Mn6BSi2 in P-62m was studied in SOGGA, where its net magnetization equals 0.80 Bohr magnetons per atom. Fe5Zn in Cmmm was studied in MS-PBEl, where its net magnetization equals 1.97 Bohr magnetons per atom. Fe2Co4InGa in P4/mmm was studied in OFR2, where its net magnetization equals 1.27 Bohr magnetons per atom. Within HSE, an atomically thin sheet of neptunyl difluoride in R-3m (1 monolayer) is found to have a net magnetization of 0.20 Bohr magnetons per atom. A (100)-oriented surface of orthorhombic gadolinium nickelate (5.5 Å thick) was studied in HSE, where its net magnetization equals 1.60 Bohr magnetons per atom. Fe2PtNi in I4/mmm was studied in PBEsol+SOC, where its net magnetization equals 1.62 Bohr magnetons per atom. A (010)-oriented surface of Mg13Mn in C2/m (8.7 Å thick) was studied in GGA-PBEsol (remark: not the ground state), where its net magnetization equals 0.22 Bohr magnetons per atom. The (110) surface of CuV2O6 in P-1 (9.6 Å film) was studied in WC, where its net magnetization equals 0.11 Bohr magnetons per atom. Within r²SCAN+rVV10, an atomically thin sheet of Mn3PtS8 in R-3m (1 monolayer) is found to have a net magnetization of 0.75 Bohr magnetons per atom. MnGe2 in I4/mcm was studied in DFT-LDA, where its net magnetization equals 0.49 Bohr magnetons per atom. Within r²SCAN+rVV10, copper(II) tantalate in P-1 (remark: not the ground state) is found to have a net magnetization of 0.11 Bohr magnetons per atom. Within GGA-PBEsol, the (11-20) surface of La2CoCuO6 in R-3 (8.2 Å film) is found to have a net magnetization of 0.25 Bohr magnetons per atom. Within DFT-LDA, a (100)-oriented surface of MnFeSn4 in I422 (9.7 Å thick) is found to have a net magnetization of 0.62 Bohr magnetons per atom. A (110)-oriented surface of Mn2CoSn in F-43m (4.2 Å thick) was studied in optPBE-vdW (remark: doubtful: the cells may be in different spin or electronic states, so their differences needn't come from the stated change), where its net magnetization equals 2.10 Bohr magnetons per atom. Within r²SCAN, a (100)-oriented surface of KNa2CrO4 in I-42m (11.5 Å thick) is found to have a net magnetization of 0.12 Bohr magnetons per atom. Co2Cu2Ni in C2/m was studied in MS-PBEl, where its net magnetization equals 0.85 Bohr magnetons per atom. Within LDA (VWN), CrPt3 in P63/mmc is found to have a net magnetization of 0.60 Bohr magnetons per atom. Measurements on CrPt3 (Cu3Au type, Pm-3m) find a saturation moment per atom of 0.545 μB (0 K, ordered state). Within HSE12s, a (100)-oriented surface of Sc2Cr2CSi2 in C2/m (4.2 Å thick) is found to have a net magnetization of 1.27 Bohr magnetons per atom. Within optB86b-vdW, a sheet of V2MnBr6 in C2/m (2 layers) (remark: not the ground state) is found to have a net magnetization of 1.22 Bohr magnetons per atom. Within r²SCAN, IrNi2Pd3 in Amm2 is found to have a net magnetization of 0.63 Bohr magnetons per atom. A (100)-oriented surface of Co4Ni5 in I4/mmm (14.7 Å thick) was studied in HSE, where its net magnetization equals 1.37 Bohr magnetons per atom. A (100)-oriented surface of Cr2MnZnF8 in C2/m (10.2 Å thick) was studied in GGA-PBEsol (remark: not the ground state), where its net magnetization equals 1.07 Bohr magnetons per atom. Co4RhNiAl6 in Imm2 was studied in HSE, where its net magnetization equals 0.33 Bohr magnetons per atom. Within HISS, the (11-20) surface of RuCo2Ni2Al5 in Cm (6.1 Å film) is found to have a net magnetization of 0.29 Bohr magnetons per atom. CrSb3SeS7 in R3m was studied in mBEEF, where its net magnetization equals 0.17 Bohr magnetons per atom. The (001) surface of CoCr2Se4 in C2/m (16.3 Å film) was studied in HSE, where its net magnetization equals 1.00 Bohr magnetons per atom. The (10-11) surface of Rh2Co3 in R-3m (4.5 Å film) was studied in GGA-PBEsol, where its net magnetization equals 1.33 Bohr magnetons per atom. Within r²SCAN, the (001) surface of CuMoO4-III in P-1 (17.4 Å film) (remark: not the ground state; doubtful: two programs disagree under PBEsol) is found to have a net magnetization of 0.17 Bohr magnetons per atom. Within SOGGA11, Ni6Co2CuIn6 in R-3 is found to have a net magnetization of 0.30 Bohr magnetons per atom. Within HSE, a (100)-oriented surface of Mn2Fe3Ni2 in C2/m (9.9 Å thick) (remark: not the ground state) is found to have a net magnetization of 2.54 Bohr magnetons per atom. MnFeCo2Ni6 in P21/m was studied in r²SCAN, where its net magnetization equals 1.46 Bohr magnetons per atom. Within HSE, Mn2Rh3Ge in Cmmm is found to have a net magnetization of 1.60 Bohr magnetons per atom.